Simulation summary

When WMoSe2S2 in P-3m1 is calculated with r2SCAN+rVV10, the electric field gradient Vzz at W is -18.9 ×10²¹ V/m², the W-site field-gradient asymmetry parameter is 0.00, the electric field gradient Vzz at Mo is -5.91 ×10²¹ V/m², the Mo-site field-gradient asymmetry parameter is 0.00, the size of the Mo NMR quadrupolar coupling CQ is 3.15 MHz and the maximum molybdenum nuclear quadrupole resonance (NQR) frequency is 0.944 MHz.
We ran r²SCAN on ScVP in P4/nmm and found that its average Bader volume of Sc is 11.5 Å3, its average Bader volume of V is 11.6 Å3 and its average Bader volume of P is 22.8 Å3.